compound & space group & theory & result \\
\hline
CaCo3(CO3)4 & P1 & r²SCAN+U & second-order elastic constant C44 39.6 GPa; second-order elastic constant C55 33.4 GPa; second-order elastic constant C66 35.3 GPa; second-order elastic constant C14 -6.1 GPa; second-order elastic constant C15 -16.4 GPa; second-order elastic constant C16 -15.6 GPa \\
CrIr3 & Pmmn & r²SCAN & Cr-3d N(E_F) per eV per Cr atom 1.02; Ir-5d N(E_F) per eV per Ir atom 0.77 \\